DFT results

HI on Cl-precovered Rh(111) (7.0 Cl/nm²), 1.01 nm² cell
functional: RPBE//rev-vdW-DF2
remark: the same calculation in rev-vdW-DF2 missed its lab check on clean surfaces; an adsorbed state may be short-lived
adsorption energy E_ads (negative = bound): 0.51 eV
shift in adsorption energy vs. the clean surface (positive if weaker): 0.66 eV

CH3OH(ads) → CH3O(ads) + H(ads) on Ru(0001) at an O precoverage of 5.9 nm⁻², 1.02 nm² cell
functional: optB88-vdW//rev-vdW-DF2
remark: not checked against measurements
energy change of the surface reaction, each species adsorbed on its own: 0.25 eV

the aqueous cleavage of the Sn-N bond of Sn(OH)3-NHSn(OH)3 (a cluster model of the oxidised surface of a nitride of Sn) by H2O2 (keeping its O-O bond), 3 further explicit waters, etchant at 1 mol/L, a path on which the metal first binds the new group
functional: r2SCAN-D4/SMD//B3LYP-D4
remark: this method missed its lab check; the metal has fewer neighbors than in many solids, so may react far more easily than its film; the metal may hold too few waters; ωB97M-V's barriers on metals are below measured ones; forms with a further bridge, which can be much lower, were left out
Δ‡G at 25 °C (greatest increase from the reactants or any preceding local minimum): 58.6 kJ mol⁻¹
decadic logarithm of the Eyring–Polanyi rate per bond in s⁻¹ at 25 °C with etchant at 1 mol dm⁻³: 2.5

amorphous indium gallium zinc oxide with an atomic ratio of In:Ga:Zn = 1:2:1, O atom (of a hydroxyl; neighbours Ga at 2.03 Å (which has 5 O), Zn at 2.04 Å (4 O), In at 2.16 Å (6 O); H at 0.994 Å; 0.99 Å from the defect) at interstitial H (charge +1; as a hydroxyl; nearest metals Zn at 2.4 Å, Ga at 2.5 Å, In at 2.7 Å, Zn at 2.8 Å and Zn at 2.9 Å), 1 eV broadening, energy scale calibrated to ZnO's measured peak
functional: LAK with a full core hole on r2SCAN geometries
remark: such values missed their lab check; a learned potential made the glass
X-ray absorption onset E_onset at the O K edge (0.25 Mb criterion): 534.28 eV
absorption-weighted mean photon energy ⟨E⟩ at the O K edge from 528 to 548 eV: 539.75 eV
O K-edge XAS peak position (1st of 3 peaks): 536.9 eV
O K-edge absorption peak energy (2nd of 3 peaks): 538.4 eV
energy of the 3rd of 3 peaks in the O K-edge XAS spectrum: 540.8 eV